DFT results

When Ge(110), with one H on each top Ge atom, after replacing 4.4 H per nm² by Br (1.36 nm² cell) is calculated with r²SCAN+rVV10 (remark: from a provisional projection), the mean Br-Ge ICOHP for added bromine bonded to 1 Ge is -5.44 eV and the ICOBI-derived mean bond order of Br–Ge bonds formed by added Br having 1 Ge in the first coordination shell is 0.88.